Simulation summary

At the PBEsol level, spinel Al$_2$CdO$_4$ (at a pressure of 4 GPa) (remark: doubtful) shows a hole effective mass m$_h$* harmonically averaged over directions of 0.726 m₀.
At the SCAN+rVV10 level, Cs2Ca2AsSb (space group P4mm) (remark: doubtful) shows a hole effective mass m$_h$* harmonically averaged over directions of 3.159 m₀.
At the PBEsol level, Ga$_2$Ho (space group Fd$\bar{3}$m, cubic) (lattice fixed to that of HoAl$_2$) shows an electronic density of states near the Fermi level (within about 0.2 eV) of 5.482 states/eV per atom, a spin polarization near the Fermi level of -90.11 % and a maximum spin magnetic moment on a single atom of 3.495 μ_B. In experiments on unstrained Ga2Ho (P6/mmm), the ordered moment is 9.5 μB (for Ho, 4.2 K).
At the r2SCAN level, TiAlO3 (space group Pnma) (ε_[010] = +3%, uniaxial) shows a V/N of 9.1 Å³/atom.
According to MACE-MPA-0 (machine-learned potential), Al$_3$CrCd$_2$O$_8$ (space group R$\bar{3}$m, rhombohedral) has a V/N of 11.1 Å³/atom.
At the optB88-vdW level, C8H6S2 (space group P21/c) (remark: doubtful) shows a hole effective mass m$_h$* harmonically averaged over directions of 5.020 m₀.
At the rev-vdW-DF2 level, MnTe2 (space group C2/m) shows a formation enthalpy of -0.19 eV atom⁻¹. In the lab, MnTe2 (Pa-3) shows a formation enthalpy of -125.6 kJ/mol.
According to HSE06, chalcopyrite-type CuPN$_2$ has a theoretical band gap of 3.35 eV.